Computed values

When O on N's site next to Y on Al's site in wurtzite AlN (space group P63mc) (charge 0, spin 1/2, about C1 symmetry, nucleus: Y with 4 N at 2.14 to 2.92 Å and 1 O at 2.22 Å, part of the defect, 2.99 Å from the atom with the most spin) is calculated with DD-PBE0 on HSE06 geometries (remark: this charge is never the stable one; the isotropic part lacks core polarization), the ⁸⁹Y Fermi contact coupling a_iso is -75.1 MHz and the anisotropic ⁸⁹Y hyperfine parameter b (A∥ = a + 2b) is -11.7 MHz. We ran PBEsol on HSE06 geometries on Fe on the Y site in bixbyite O3Y2 (charge +2, spin 3/2, on the Y site with 6 O at a mean 2.28 Å, about S6 symmetry, nucleus: Y with 6 O at 2.21 to 2.42 Å, 3.47 Å from the atom with the most spin, mean of 6 alike) (remark: hardly checked against measurements for such a metal; the isotropic part lacks core polarization) and found that its ⁸⁹Y Fermi contact coupling a_iso is -2.66 MHz and its anisotropic ⁸⁹Y hyperfine parameter b (A∥ = a + 2b) is -0.54 MHz.